First-principles data

1. orthorhombic CsAgTe [Pmma]: DFT-r2SCAN mass density 4.92 g/cm^3, decomposition energy (negative if stable) 29 meV/atom, cohesive energy 2.70 eV atom⁻¹
2. RhNb2O6 [P42/mnm]: DFT-r2SCAN mass density 6.18 g/cm^3, decomposition energy (negative if stable) 96 meV/atom, cohesive energy 6.25 eV atom⁻¹, electronic density of states at the Fermi level N(E_F) 0.28 per eV per atom
3. SrB6C15N3 [P-6]: DFT-r2SCAN net magnetization 0.00 μB per atom
4. monoclinic Cd4(SH)S3Cl [P2_1/m]: G0W0@r2SCAN calculated G0W0 band gap 2.95 eV
5. Zr3Si [P42/n], (210) surface: DFT-r2SCAN surface energy 1.96 J/m²
6. orthorhombic Pd2S3 [Pmmn]: vdW-DF3-opt2 sliding barrier ΔE_slide 4.16 meV Å⁻², barrier height for layer gliding (at the higher-barrier gap where there are two) 4.16 meV Å⁻²
7. BaSrAlNbO6 [F-43m]: DFT-r2SCAN formation enthalpy -3.25 eV atom⁻¹
8. orthorhombic CdBeS2 [Pca2_1]: r2SCAN+rVV10 rigidity modulus 35 GPa, Young's modulus (Y) 90 GPa
9. triclinic Sn3NbOF11 [P1]: DFT-r2SCAN average volume per atom 16.1 A^3/atom
10. Ba4Ag3Si20 [R3c]: DFT-r2SCAN average volume per atom 21.4 A^3/atom
11. monoclinic MgCd2BeS4 [Pc], (011) facet: r2SCAN+rVV10 surface energy 0.60 J/m²
12. hexagonal Th5Si3 [P6_3/mcm]: DFT-r2SCAN net magnetization 0.00 μB per atom